1. non-crystalline Al2O3 with 7.2 surface OH groups per square nanometer, MoOF4 adsorbed on a full inhibitor layer of acetic acid (bound by AcOH + OH* → C2H3O2* + H2O; 5.4 per nm²), in-plane cell area 1.11 nm²: r²SCAN+rVV10 (remark: one patch of a glass that a learned potential made; the reference layer relaxed to a lower form; the slab has a lower form) shortest distance from the molecule's Mo to an inhibitor's O 2.26 Å, height of the precursor's Mo above the undisturbed layer's top heavy atom 1.6 Å, net Bader charge of the adsorbed molecule -0.12 e